Relaxed structures from a DFT study of these cases:
- an O vacancy with added 2 H near the interface of amorphous ZrO2 on amorphous SiO2
- an O vacancy near the interface of amorphous ZrO2 on amorphous SiO2

They can include metastable forms and reference structures, such as a clean host or a free molecule. Learned potentials proposed many of the starting structures, and made any amorphous part.

A periodic cell (H2O149Si35Zr40, charge +4), relaxed in r2SCAN:
226
Lattice="11 0 0 0 11 0 0 0 24.5741" pbc="T T T"
Si 7.946 2.326 0.244
O 7.042 3.724 0.284
Zr 3.219 10.724 0.296
O 0.653 8.628 0.453
O 1.176 3.264 0.559
Zr 4.295 7.541 0.907
O 6.988 1.224 1.022
O 9.278 2.756 1.098
Zr 10.649 4.684 1.087
O 8.793 5.792 1.14
O 6.202 8.032 1.251
Zr 10.717 10.257 1.271
O 1.516 0.224 1.388
O 8.95 8.659 1.426
Zr 7.185 10.026 1.538
O 3.914 0.799 1.958
O 3.282 9.169 2.037
O 9.022 0.089 2.101
Zr 2.205 2.118 2.082
O 0.524 5.999 2.359
O 4.128 3.255 2.498
O 3.364 6.612 2.501
Zr 7.743 4.913 2.627
Zr 5.622 1.882 2.773
O 0.201 1.699 3.049
O 0.152 9.071 3.005
Zr 9.216 1.891 3.132
O 7.346 2.957 3.059
O 9.689 4.2 3.149
O 5.766 10.734 3.061
Zr 1.665 7.676 3.272
O 1.704 3.682 3.408
O 5.83 5.335 3.426
O 7.49 9.108 3.391
Zr 9.296 8.239 3.481
Zr 3.755 4.934 3.637
Zr 3.667 10.421 3.627
O 8.153 6.469 3.927
O 2.576 1.067 4.085
Zr 0.196 5.079 4.343
O 8.136 0.569 4.502
O 10.827 7.162 4.621
O 2.084 6.003 4.687
O 2.734 8.728 4.652
O 5.354 1.653 4.77
Zr 1.04 2.083 4.988
Zr 6.672 10.067 4.971
O 9.832 2.394 5.258
Zr 6.512 6.168 5.284
O 3.703 3.775 5.428
O 4.641 10.174 5.423
O 0.17 0.203 5.539
O 9.059 8.972 5.476
O 4.433 6.22 5.564
O 6.116 8.16 5.587
O 7.134 4.313 5.729
O 1.073 3.917 5.868
O 9.894 5.291 5.972
Zr 9.173 0.44 6.195
Zr 4.162 8.255 6.257
Zr 4.288 2.082 6.371
Zr 8.764 3.706 6.509
Zr 9.842 7.348 6.466
Zr 2.639 5.131 6.612
O 2.197 1.493 6.772
O 7.307 10.618 6.927
O 7.913 6.665 7.022
O 0.271 8.581 7.228
Zr 1.157 10.587 7.154
O 8.262 1.895 7.317
O 2.69 9.329 7.466
O 5.73 2.798 7.737
O 0.88 5.918 7.702
O 3.241 6.811 7.755
O 4.646 0.583 7.891
O 10.324 0.006 7.997
O 3.221 3.689 8.112
O 4.988 8.702 8.179
Zr 6.686 0.943 8.35
O 0.287 3.146 8.343
O 5.626 5.679 8.422
O 8.854 4.264 8.566
Zr 1.539 7.71 8.585
Zr 7.674 6.09 8.94
O 1.999 0.259 9.017
Zr 1.881 2.292 9.035
Zr 3.847 10.16 9.117
Zr 10.893 4.865 9.232
O 9.687 6.77 9.166
Zr 5.04 3.924 9.358
Zr 4.678 7.168 9.558
O 8.436 1.068 9.731
O 6.849 7.694 9.828
O 3.009 8.341 9.914
O 0.325 9.12 9.901
O 5.94 10.593 9.968
Zr 10.197 10.929 9.957
O 6.18 2.259 10.224
Zr 8.246 3.073 10.321
O 6.92 4.59 10.262
O 0.982 6.441 10.271
O 3.671 2.356 10.387
O 3.812 5.448 10.52
O 0.218 1.511 10.584
O 1.406 3.879 10.772
O 9.81 4.188 10.938
Zr 10.342 7.688 10.937
O 9.021 9.433 10.951
Zr 7.019 9.247 11.088
H 3.232 2.612 11.219
O 5.048 8.254 11.43
O 3.815 10.551 11.363
Zr 5.186 1.148 11.629
O 8.725 6.718 11.764
Zr 2.128 5.586 11.878
Zr 10.991 2.88 12.118
O 7.051 0.213 12.231
O 8.943 2.118 12.322
Si 4.105 9.245 12.304
O 0.578 7.096 12.602
O 3.798 1.845 12.876
O 6.452 2.423 13.03
Si 7.752 1.37 13.141
O 7.192 8.25 13.077
O 2.873 8.607 13.1
O 1.116 1.745 13.192
Si 8.308 7.03 13.271
O 0.88 4.401 13.367
O 3.355 5.942 13.405
O 5.164 9.776 13.48
H 6.12 3.08 13.663
Si 2.549 1.46 13.842
O 9.526 7.777 14.033
Si 0.112 7.475 14.143
O 2.508 10.892 14.127
O 7.712 5.828 14.155
Si 6.142 8.735 14.289
Si 2.318 9.359 14.46
O 8.035 0.902 14.627
O 5.345 7.383 14.62
O 0.806 8.836 14.629
O 9.637 4.195 14.653
Si 4.309 6.091 14.701
Si 0.216 4.642 14.883
O 5.083 4.654 14.861
O 0.395 6.234 15.121
O 2.74 2.295 15.188
O 7.143 9.485 15.306
Si 8.319 4.883 15.355
O 3.163 9.08 15.785
O 7.207 3.823 15.89
Si 7.919 10.837 15.863
O 3.556 6.312 16.121
O 0.673 3.874 16.203
Si 5.602 3.918 16.243
O 4.979 2.438 16.457
O 9.414 10.75 16.461
Si 3.42 1.993 16.626
O 8.802 5.803 16.573
O 3.172 0.457 17
O 7.029 0.35 17.093
O 0.391 1.374 17.109
Si 3.463 9.89 17.162
O 5.026 9.805 17.418
Si 0.949 2.875 17.469
O 5.108 4.775 17.524
Si 4.31 6.206 17.567
Si 10.112 0.56 17.708
O 2.557 2.867 17.679
O 5.506 7.273 17.744
Si 8.92 5.751 18.196
Si 6.3 10.384 18.17
O 2.653 9.169 18.335
O 9.195 1.694 18.45
O 10.282 6.487 18.62
O 7.164 9.073 18.595
O 8.78 4.234 18.703
O 3.245 6.543 18.73
O 0.215 3.33 18.838
O 7.731 6.529 18.893
Si 6.567 7.597 18.923
O 10.426 10.476 18.857
Si 9.671 3.024 19.266
Si 2.67 7.936 19.385
O 5.968 0.217 19.498
O 1.183 7.707 19.861
Si 10.684 7.204 20.011
Si 9.827 10.117 20.325
O 5.931 7.437 20.397
O 9.789 8.504 20.416
O 8.348 10.711 20.614
O 3.552 8.383 20.678
Si 6.906 0.416 20.798
O 9.486 2.87 20.881
O 7.048 2.002 21.029
O 10.55 6.099 21.204
Si 4.712 7.554 21.444
O 10.818 10.82 21.403
Si 8.185 2.793 21.851
O 4.059 6.145 21.907
O 6.132 10.789 22.072
O 7.673 4.261 22.301
Si 10.732 6.543 22.748
O 1.069 7.512 22.705
O 5.327 8.361 22.737
Si 0.358 0.317 22.823
O 0.939 1.844 22.793
O 2.557 4.05 22.954
O 5.14 4.087 23.097
Si 3.839 5.062 23.105
O 9.447 7.394 23.214
O 1.655 10.279 23.183
O 8.365 2 23.284
Si 6.04 9.729 23.254
Si 6.618 4.58 23.492
Si 1.92 2.767 23.708
Si 1.539 8.661 23.699
O 10.908 5.348 23.833
O 6.668 6.125 23.878
O 10.353 0.06 24.042
O 7.468 9.428 23.985
O 3.105 8.627 24.138
O 3.012 1.759 24.387
O 3.793 5.893 24.493
Zr 8.039 7.425 24.531
O 5.21 10.299 24.551

A periodic cell (H2O149Si35Zr40, charge +4), relaxed in r2SCAN:
226
Lattice="11 0 0 0 11 0 0 0 24.5741" pbc="T T T"
Si 7.97 2.307 0.242
O 7.069 3.708 0.3
Zr 3.226 10.713 0.291
O 0.659 8.612 0.447
O 1.186 3.258 0.557
Zr 4.303 7.532 0.896
O 7.003 1.209 1.017
O 9.304 2.732 1.089
Zr 10.655 4.68 1.077
O 8.803 5.782 1.13
O 6.209 8.034 1.242
Zr 10.727 10.239 1.27
O 1.525 0.208 1.398
O 8.958 8.64 1.424
Zr 7.201 10.014 1.536
O 3.914 0.791 1.957
O 3.3 9.159 2.024
O 9.037 0.076 2.097
Zr 2.208 2.111 2.081
O 0.525 5.989 2.358
O 4.136 3.245 2.487
O 3.371 6.601 2.496
Zr 7.745 4.898 2.613
Zr 5.634 1.869 2.741
O 7.36 2.941 3.048
O 0.161 9.05 3.005
O 5.77 10.72 3.043
O 0.22 1.682 3.057
Zr 9.23 1.878 3.13
O 9.696 4.186 3.138
Zr 1.67 7.654 3.271
O 1.713 3.673 3.408
O 5.834 5.324 3.41
O 7.505 9.101 3.39
Zr 9.305 8.223 3.487
Zr 3.759 4.921 3.631
Zr 3.671 10.409 3.619
O 8.158 6.454 3.914
O 2.616 1.077 4.12
Zr 0.189 5.064 4.345
O 8.159 0.552 4.493
O 10.828 7.14 4.63
O 2.744 8.717 4.642
O 5.403 1.639 4.741
O 2.084 5.988 4.678
Zr 1.045 2.075 4.992
Zr 6.673 10.068 4.959
O 9.839 2.384 5.251
Zr 6.514 6.165 5.269
O 3.705 3.756 5.426
O 4.638 10.185 5.421
O 0.19 0.19 5.548
O 9.073 8.951 5.481
O 4.433 6.207 5.557
O 6.105 8.158 5.558
O 7.12 4.305 5.715
O 1.071 3.908 5.87
O 9.883 5.269 5.978
Zr 9.185 0.415 6.192
Zr 4.291 2.034 6.307
Zr 4.162 8.245 6.254
Zr 8.741 3.682 6.501
Zr 9.842 7.325 6.482
Zr 2.637 5.128 6.603
O 2.193 1.497 6.791
O 7.314 10.598 6.901
O 7.893 6.659 7.012
O 0.283 8.572 7.223
Zr 1.169 10.586 7.173
O 8.264 1.869 7.299
O 2.704 9.333 7.471
O 5.715 2.79 7.698
O 0.865 5.907 7.699
O 3.227 6.805 7.746
O 4.637 0.581 7.864
O 10.339 0.004 8.01
O 3.196 3.713 8.113
O 4.984 8.662 8.166
Zr 6.687 0.912 8.339
O 0.258 3.085 8.357
O 5.585 5.679 8.425
O 8.826 4.248 8.558
Zr 1.547 7.708 8.576
Zr 7.641 6.078 8.933
O 2.027 0.264 9.043
Zr 1.904 2.289 9.005
O 9.664 6.765 9.137
Zr 3.9 10.164 9.123
Zr 10.836 4.824 9.191
Zr 5.045 3.879 9.294
Zr 4.683 7.178 9.583
O 8.453 1.073 9.723
O 6.019 10.48 9.786
O 6.812 7.639 9.861
O 3.017 8.361 9.913
O 0.33 9.102 9.894
Zr 10.2 10.923 9.972
O 6.15 2.217 10.192
O 6.877 4.569 10.242
O 0.951 6.395 10.246
O 3.663 2.447 10.371
Zr 8.194 3.045 10.369
O 3.75 5.488 10.592
O 0.235 1.457 10.708
O 1.358 3.853 10.755
O 9.789 4.165 10.934
Zr 10.315 7.677 10.91
O 9.032 9.42 10.933
Zr 7.016 9.296 11.064
H 3.178 2.617 11.221
O 3.945 10.635 11.421
O 5.055 8.309 11.475
Zr 2.052 5.5 11.745
O 8.714 6.7 11.746
Zr 5.104 1.393 11.782
O 6.988 0.138 12.176
Zr 10.9 2.84 12.169
O 8.832 2.134 12.302
Si 4.192 9.344 12.37
O 0.605 7.102 12.562
O 3.413 2.056 12.759
Si 7.613 1.35 13.109
O 6.308 2.318 13.074
O 7.177 8.242 13.088
O 2.924 8.652 13.124
O 0.921 4.395 13.348
Si 8.292 7.025 13.251
H 3.166 7.198 13.357
O 0.797 1.759 13.509
O 3.34 6.216 13.525
O 5.177 9.791 13.621
Si 2.348 1.539 13.873
O 9.531 7.768 13.987
O 2.477 10.941 13.989
O 7.706 5.832 14.148
Si 0.112 7.477 14.095
Si 6.208 8.753 14.349
Si 2.271 9.447 14.452
O 8.053 0.849 14.556
O 9.654 4.206 14.607
O 0.785 8.86 14.562
O 5.396 7.423 14.754
Si 0.232 4.648 14.86
O 4.997 4.697 14.895
Si 4.354 6.167 14.861
O 0.421 6.246 15.077
O 2.728 2.249 15.243
Si 8.322 4.873 15.327
O 7.256 9.452 15.343
O 3.082 9.176 15.788
Si 7.99 10.852 15.835
O 7.198 3.845 15.881
O 0.684 3.908 16.198
Si 5.6 3.912 16.218
O 3.546 6.382 16.236
O 9.487 10.795 16.432
O 4.978 2.44 16.473
O 8.84 5.78 16.548
Si 3.428 1.996 16.676
O 7.104 0.362 17.075
O 3.184 0.475 17.125
O 0.435 1.41 17.126
Si 3.503 9.905 17.18
O 5.088 9.83 17.28
Si 0.967 2.921 17.477
O 5.139 4.777 17.524
Si 10.15 0.59 17.702
O 2.574 2.92 17.698
Si 4.316 6.18 17.67
O 5.461 7.295 17.856
Si 6.332 10.394 18.114
Si 8.937 5.758 18.172
O 9.222 1.715 18.439
O 2.791 9.11 18.364
O 10.299 6.498 18.602
O 7.171 9.083 18.587
O 8.782 4.253 18.709
O 0.221 3.373 18.84
O 3.246 6.463 18.842
O 10.452 10.496 18.847
O 7.746 6.546 18.858
Si 6.591 7.616 18.963
Si 9.678 3.045 19.264
O 5.967 0.214 19.448
Si 2.708 7.901 19.436
O 1.192 7.748 19.85
Si 10.697 7.218 19.993
Si 9.835 10.126 20.305
O 9.791 8.511 20.391
O 6.004 7.462 20.462
O 8.353 10.718 20.575
O 3.579 8.343 20.737
Si 6.898 0.396 20.76
O 9.473 2.868 20.875
O 7.032 1.977 21.029
O 10.564 6.109 21.183
O 10.813 10.817 21.403
Si 4.758 7.527 21.485
Si 8.172 2.774 21.842
O 4.125 6.099 21.914
O 6.131 10.725 22.019
O 7.657 4.239 22.302
Si 10.736 6.537 22.734
O 1.073 7.508 22.695
Si 0.357 0.309 22.822
O 0.937 1.837 22.792
O 5.344 8.325 22.797
O 2.564 4.034 22.947
Si 3.853 5.034 23.118
O 5.142 4.045 23.15
O 9.444 7.38 23.201
O 1.656 10.272 23.179
O 8.367 1.984 23.276
Si 6.053 9.721 23.251
Si 6.623 4.556 23.511
Si 1.922 2.756 23.705
Si 1.544 8.653 23.692
O 10.914 5.34 23.818
O 6.67 6.1 23.899
O 10.358 0.05 24.045
O 7.483 9.432 23.984
O 3.109 8.621 24.131
O 3.011 1.746 24.386
O 3.782 5.883 24.492
Zr 8.043 7.417 24.526
O 5.216 10.319 24.529

A periodic cell (H2O149Si35Zr40, charge +4), relaxed in r2SCAN:
226
Lattice="11 0 0 0 11 0 0 0 24.5741" pbc="T T T"
Si 8.001 2.28 0.229
Zr 3.231 10.706 0.212
O 7.063 3.653 0.307
O 0.642 8.593 0.398
O 1.203 3.239 0.534
Zr 4.31 7.51 0.866
O 7.04 1.162 0.984
O 9.341 2.706 1.062
Zr 10.672 4.659 1.067
O 8.814 5.738 1.127
O 6.219 8.016 1.243
Zr 10.757 10.218 1.254
O 1.563 0.182 1.364
O 8.969 8.601 1.422
Zr 7.23 9.973 1.522
O 3.94 0.779 1.869
Zr 2.244 2.102 2.048
O 3.292 9.1 1.981
O 9.073 0.052 2.083
O 0.562 5.959 2.346
O 4.17 3.237 2.474
O 3.425 6.547 2.491
Zr 5.67 1.852 2.625
Zr 7.778 4.881 2.643
O 0.272 1.646 3.029
O 7.406 2.913 3.003
O 0.208 9.014 2.973
O 5.762 10.663 2.964
Zr 9.279 1.856 3.115
O 9.737 4.165 3.134
Zr 1.713 7.602 3.247
O 1.752 3.642 3.418
O 5.873 5.313 3.427
O 7.551 9.125 3.404
Zr 9.347 8.226 3.499
Zr 3.686 10.383 3.53
Zr 3.806 4.891 3.68
O 8.196 6.467 3.91
O 2.709 1.096 4.041
Zr 0.234 5.043 4.352
O 8.216 0.541 4.477
O 5.569 1.58 4.61
O 10.881 7.121 4.626
O 2.801 8.698 4.602
O 2.129 5.956 4.674
Zr 6.657 10.135 4.91
Zr 1.106 2.057 4.972
O 9.886 2.369 5.228
Zr 6.546 6.201 5.27
O 4.596 10.307 5.401
O 0.216 0.175 5.539
O 3.74 3.657 5.502
O 6.048 8.211 5.471
O 9.16 8.945 5.484
O 4.472 6.169 5.572
O 7.169 4.329 5.68
O 1.097 3.883 5.893
O 9.913 5.257 5.97
Zr 4.315 1.772 6.109
Zr 9.229 0.376 6.181
Zr 4.135 8.247 6.219
Zr 8.775 3.659 6.452
Zr 9.908 7.324 6.486
O 2.296 1.377 6.599
Zr 2.67 5.053 6.662
O 7.352 10.569 6.845
O 7.913 6.691 6.987
O 0.313 8.601 7.243
Zr 1.226 10.677 7.193
O 8.309 1.851 7.301
O 5.705 2.7 7.539
O 2.723 9.378 7.475
O 0.857 5.95 7.708
O 3.229 6.839 7.711
O 4.707 0.517 7.794
O 10.392 0.036 8.033
O 5.02 8.671 8.111
Zr 6.726 0.868 8.309
O 3.129 3.944 8.367
O 5.594 5.697 8.426
O 0.458 3.11 8.496
O 8.903 4.249 8.506
Zr 1.566 7.746 8.586
Zr 7.65 6.074 8.902
O 2.094 0.37 9.085
Zr 5.163 3.727 9.127
O 9.655 6.795 9.14
Zr 3.924 10.212 9.115
Zr 10.858 4.835 9.172
Zr 1.953 2.355 9.539
Zr 4.759 7.261 9.504
O 8.544 1.014 9.724
O 6.055 10.424 9.717
H 3.169 5.133 9.839
O 6.851 7.635 9.869
O 3.064 8.418 9.879
O 0.371 9.107 9.93
Zr 10.265 10.93 9.996
O 6.283 2.145 10.076
O 6.926 4.519 10.155
O 3.873 2.522 10.295
Zr 8.247 3.001 10.307
O 0.935 6.389 10.309
O 3.593 5.602 10.595
O 0.278 1.487 10.83
O 9.814 4.159 10.927
Zr 10.283 7.681 10.89
O 9.057 9.435 10.937
O 1.375 3.871 11.001
Zr 7.029 9.352 11.072
O 3.954 10.691 11.405
O 5.063 8.357 11.46
Zr 4.929 1.553 11.76
O 8.734 6.716 11.807
Zr 1.875 5.558 11.974
O 6.942 0.154 12.165
O 8.784 2.153 12.3
Zr 10.808 2.871 12.297
Si 4.189 9.39 12.349
O 0.516 7.089 12.652
O 3.303 2.057 12.8
O 6.256 2.406 12.996
Si 7.518 1.392 13.074
O 7.143 8.25 13.099
O 2.9 8.691 13.091
Si 8.255 7.041 13.29
H 3.184 7.267 13.354
O 0.85 4.436 13.491
O 3.313 6.273 13.549
O 0.703 1.79 13.627
O 5.135 9.809 13.634
Si 2.268 1.554 13.928
O 2.394 10.955 14.013
O 9.454 7.78 14.096
O 7.656 5.824 14.153
Si 0.031 7.498 14.189
Si 6.178 8.783 14.353
Si 2.243 9.453 14.447
O 7.938 0.925 14.548
O 0.756 8.871 14.581
O 9.603 4.209 14.694
O 5.375 7.446 14.778
O 4.946 4.716 14.916
Si 4.332 6.199 14.895
Si 0.158 4.683 14.998
O 0.35 6.284 15.19
O 2.662 2.261 15.298
O 7.228 9.497 15.33
Si 8.248 4.89 15.359
O 3.06 9.167 15.777
Si 7.938 10.911 15.813
O 7.139 3.85 15.906
Si 5.542 3.911 16.234
O 0.641 3.944 16.317
O 3.516 6.403 16.266
O 9.449 10.865 16.382
O 4.936 2.433 16.475
O 8.744 5.825 16.567
Si 3.392 1.984 16.709
O 7.074 0.382 17.085
O 3.166 0.456 17.137
O 0.418 1.413 17.159
O 5.081 9.812 17.249
Si 3.494 9.887 17.172
O 5.079 4.759 17.547
Si 0.952 2.91 17.553
Si 10.11 0.599 17.689
Si 4.289 6.178 17.696
O 2.559 2.897 17.758
O 5.458 7.271 17.86
Si 6.312 10.383 18.1
Si 8.902 5.769 18.186
O 9.191 1.719 18.443
O 2.806 9.095 18.372
O 10.274 6.506 18.585
O 7.165 9.074 18.558
O 8.779 4.25 18.683
O 10.387 10.471 18.808
O 0.208 3.342 18.92
O 3.232 6.462 18.876
O 7.728 6.536 18.926
Si 6.579 7.618 18.97
Si 9.646 3.041 19.278
O 5.926 0.181 19.442
Si 2.687 7.901 19.458
O 1.16 7.764 19.83
Si 10.672 7.216 19.984
Si 9.798 10.116 20.283
O 9.76 8.502 20.388
O 5.971 7.51 20.459
O 8.319 10.709 20.557
Si 6.859 0.366 20.754
O 3.533 8.328 20.78
O 9.412 2.872 20.878
O 6.976 1.947 21.041
O 10.549 6.092 21.16
O 10.78 10.819 21.37
Si 4.736 7.51 21.494
Si 8.117 2.757 21.843
O 4.142 6.056 21.885
O 6.107 10.665 22.004
O 7.59 4.216 22.31
Si 10.725 6.509 22.717
O 1.058 7.485 22.661
Si 0.334 0.294 22.793
O 0.906 1.826 22.763
O 5.338 8.27 22.821
O 2.533 4.022 22.898
Si 3.819 5.017 23.101
O 1.639 10.255 23.128
O 5.096 4.016 23.202
O 9.421 7.331 23.187
Si 6.059 9.673 23.248
O 8.368 1.961 23.259
Si 6.582 4.521 23.545
Si 1.906 2.74 23.663
Si 1.536 8.636 23.651
O 10.917 5.315 23.801
O 10.356 0.03 24.03
O 6.633 6.059 23.959
O 7.494 9.387 23.966
O 3.1 8.614 24.09
O 3.012 1.727 24.306
O 3.71 5.892 24.453
Zr 8.045 7.371 24.539
O 5.223 10.283 24.515

A periodic cell (H2O149Si35Zr40, charge +4), relaxed in r2SCAN:
226
Lattice="11 0 0 0 11 0 0 0 24.5741" pbc="T T T"
Si 7.947 2.301 0.232
Zr 3.216 10.722 0.231
O 7.04 3.698 0.299
O 0.608 8.621 0.395
O 1.163 3.251 0.52
Zr 4.283 7.538 0.863
O 6.989 1.197 1
O 9.282 2.728 1.071
Zr 10.653 4.674 1.062
O 8.796 5.77 1.111
O 6.191 8.034 1.228
Zr 10.719 10.25 1.247
O 1.518 0.21 1.314
O 8.939 8.632 1.405
Zr 7.188 10.004 1.518
O 3.942 0.784 1.879
Zr 2.219 2.096 2.031
O 3.284 9.152 1.996
O 9.018 0.062 2.091
O 0.538 5.976 2.336
O 4.13 3.25 2.462
O 3.381 6.599 2.475
Zr 7.749 4.892 2.603
Zr 5.623 1.873 2.718
O 0.194 1.673 3
O 7.351 2.937 3.041
O 0.166 9.046 2.966
O 5.787 10.727 3.029
Zr 9.223 1.871 3.112
O 9.698 4.185 3.122
Zr 1.684 7.657 3.262
O 1.71 3.647 3.389
O 5.839 5.33 3.406
O 7.5 9.091 3.381
Zr 9.313 8.222 3.466
Zr 3.771 4.926 3.622
Zr 3.69 10.406 3.573
O 2.543 1.022 3.923
O 8.165 6.455 3.893
Zr 0.222 5.054 4.322
O 8.162 0.562 4.513
O 10.858 7.146 4.602
O 2.76 8.713 4.625
O 5.336 1.639 4.713
O 2.107 5.976 4.663
Zr 1.073 2.061 4.931
Zr 6.701 10.063 4.953
O 9.841 2.399 5.237
Zr 6.527 6.18 5.258
O 3.732 3.784 5.427
O 4.667 10.158 5.374
O 0.17 0.205 5.528
O 9.086 8.94 5.454
O 4.452 6.233 5.555
O 6.144 8.163 5.598
O 7.112 4.309 5.7
O 1.098 3.889 5.861
O 9.908 5.278 5.932
Zr 9.207 0.457 6.207
Zr 4.181 8.263 6.237
Zr 4.316 2.065 6.338
O 2.324 1.38 6.527
Zr 8.757 3.721 6.452
Zr 9.896 7.348 6.457
Zr 2.653 5.102 6.623
O 7.369 10.614 6.922
O 7.945 6.65 6.997
Zr 1.218 10.686 7.148
O 0.289 8.639 7.213
O 8.304 1.926 7.354
O 2.709 9.375 7.458
O 0.856 5.985 7.63
O 5.764 2.795 7.73
O 3.245 6.826 7.749
O 4.729 0.546 7.808
O 10.398 0.084 8.021
O 3.233 3.712 8.161
O 5.007 8.724 8.163
Zr 6.717 0.933 8.328
O 5.641 5.714 8.435
O 0.481 3.184 8.453
O 8.937 4.305 8.505
Zr 1.556 7.762 8.551
Zr 7.686 6.125 8.921
O 2.08 0.382 9.022
O 9.699 6.829 9.132
Zr 3.877 10.196 9.093
Zr 10.916 4.909 9.156
Zr 5.092 3.882 9.325
Zr 1.98 2.38 9.443
Zr 4.691 7.202 9.543
O 8.512 1.011 9.745
O 6.869 7.737 9.823
O 3.027 8.406 9.89
O 0.366 9.139 9.911
O 5.905 10.655 9.96
Zr 10.264 10.948 9.981
O 6.339 2.254 10.195
Zr 8.338 3.062 10.216
O 6.998 4.579 10.206
O 1.004 6.435 10.231
O 3.885 2.375 10.357
O 3.81 5.532 10.556
O 0.269 1.532 10.731
O 9.883 4.185 10.898
Zr 10.355 7.69 10.908
O 1.488 3.857 10.973
O 9.053 9.44 10.958
Zr 7.037 9.306 11.073
O 5.063 8.355 11.407
O 3.817 10.651 11.444
Zr 5.126 1.266 11.506
O 8.742 6.693 11.721
Zr 2.188 5.617 11.857
O 7.002 0.241 12.197
Zr 10.943 2.957 12.23
O 8.845 2.231 12.312
Si 4.133 9.307 12.332
O 0.573 7.064 12.59
O 3.573 2.01 13.017
O 7.18 8.214 13.043
Si 7.687 1.399 13.1
O 6.31 2.392 13.077
O 2.882 8.621 13.07
Si 8.3 6.994 13.221
O 0.824 1.673 13.438
O 3.375 5.955 13.43
H 3.907 2.792 13.488
O 0.918 4.367 13.48
H 6.209 3.226 13.566
O 5.166 9.752 13.556
Si 2.287 1.438 13.991
O 9.503 7.732 14.012
O 7.716 5.763 14.087
Si 0.092 7.454 14.12
O 2.501 10.879 14.097
Si 6.178 8.707 14.297
Si 2.292 9.335 14.431
O 8.025 0.912 14.573
O 0.774 8.837 14.572
O 9.658 4.18 14.704
Si 4.323 6.087 14.722
O 5.399 7.345 14.669
O 5.038 4.599 14.846
Si 0.231 4.654 14.963
O 0.383 6.256 15.149
O 2.634 2.263 15.304
Si 8.305 4.868 15.337
O 7.221 9.462 15.271
O 7.19 3.793 15.85
O 3.104 9.065 15.774
Si 7.958 10.842 15.808
O 3.567 6.291 16.141
Si 5.594 3.88 16.232
O 0.683 3.938 16.315
O 9.459 10.793 16.398
O 4.94 2.41 16.452
O 8.722 5.824 16.551
Si 3.395 1.96 16.714
O 7.075 0.34 17.052
O 3.16 0.419 17.062
O 0.407 1.403 17.132
Si 3.491 9.848 17.144
O 5.075 9.799 17.263
Si 0.953 2.894 17.546
O 5.133 4.751 17.513
Si 4.31 6.17 17.59
Si 10.117 0.572 17.686
O 2.565 2.853 17.773
O 5.474 7.264 17.782
Si 6.316 10.362 18.095
Si 8.888 5.748 18.171
O 2.766 9.103 18.349
O 9.189 1.691 18.432
O 7.166 9.051 18.548
O 8.776 4.22 18.644
O 10.253 6.487 18.579
O 3.239 6.465 18.759
O 10.411 10.463 18.815
O 0.204 3.316 18.912
O 7.704 6.499 18.909
Si 6.563 7.593 18.933
Si 9.639 3.018 19.267
O 5.942 0.184 19.423
Si 2.681 7.876 19.399
O 1.165 7.702 19.796
Si 10.668 7.196 19.973
Si 9.805 10.109 20.284
O 5.942 7.479 20.415
O 9.776 8.495 20.38
O 8.319 10.695 20.547
Si 6.865 0.37 20.742
O 3.522 8.31 20.719
O 9.403 2.87 20.868
O 6.981 1.952 21.015
O 10.54 6.087 21.161
O 10.774 10.826 21.368
Si 4.716 7.51 21.461
Si 8.106 2.765 21.836
O 4.109 6.069 21.875
O 6.097 10.689 21.991
O 7.583 4.228 22.291
Si 10.712 6.526 22.712
O 1.04 7.509 22.656
Si 0.322 0.309 22.792
O 0.9 1.837 22.754
O 5.311 8.297 22.774
O 2.52 4.037 22.902
Si 3.808 5.031 23.097
O 1.624 10.272 23.126
O 5.09 4.036 23.174
O 9.407 7.355 23.168
Si 6.037 9.688 23.228
O 8.323 1.977 23.262
Si 6.573 4.549 23.521
Si 1.889 2.755 23.664
Si 1.509 8.659 23.654
O 10.902 5.338 23.8
O 6.628 6.091 23.912
O 10.325 0.051 24.016
O 7.469 9.406 23.951
O 3.073 8.63 24.1
O 2.997 1.752 24.323
O 3.719 5.903 24.453
Zr 8.029 7.401 24.517
O 5.206 10.289 24.503
